Calculated properties

berndtite (SnS2) (P-3m1), +3% shear strain between [11-20] and [1-100] by MACE-MPA-0+D3(BJ) (machine-learned potential) → energy relative to the unstrained cell 2.919 meV/atom, shear stress 1.405 GPa